Calculated properties

Calculations on Na4AgAu (No. 124) with r2SCAN+rVV10, for the best-conducting or the mean polarisation yield an energy of the lowest plasmon for the best-conducting or the mean polarisation of 7.24 eV.

With r2SCAN, for the best-conducting or the mean polarisation, we obtain for MgHf3N4 (No. 194) (wavelength: 633, thickness: 10) (remark: above a zero of ε1 at 0.46 eV that is too damped to count) an energy of the lowest plasmon for the best-conducting or the mean polarisation of 21.30 eV.

Calculations on ZrBeAl (No. 187) with r2SCAN+rVV10, for the best-conducting or the mean polarisation (remark: above a zero of ε1 at 1.37 eV that is too damped to count) yield an energy of the lowest plasmon for the best-conducting or the mean polarisation of 16.94 eV.

Calculations on Ga7N6 (R3m) with r2SCAN, for the best-conducting or the mean polarisation yield an energy of the lowest plasmon for the best-conducting or the mean polarisation of 1.63 eV.

With r2SCAN, for the best-conducting or the mean polarisation, we obtain for Li5MgHf18N24 (Cmmm) an energy of the lowest plasmon for the best-conducting or the mean polarisation of 2.09 eV.

Calculations on Li17Mg5Pd7Ge7Te4 (R3m) with r2SCAN+rVV10, for the best-conducting or the mean polarisation yield an energy of the lowest plasmon for the best-conducting or the mean polarisation of 2.06 eV.

With r2SCAN, for the best-conducting or the mean polarisation, we obtain for BSb3N (No. 150) (wavelength: 633, thickness: 10) (remark: above a zero of ε1 at 5.17 eV that is too damped to count) an energy of the lowest plasmon for the best-conducting or the mean polarisation of 12.03 eV.

Calculations on V2H (No. 136) with r2SCAN, for the best-conducting or the mean polarisation (remark: above a zero of ε1 at 2.00 eV that is too damped to count) yield an energy of the lowest plasmon for the best-conducting or the mean polarisation of 7.81 eV.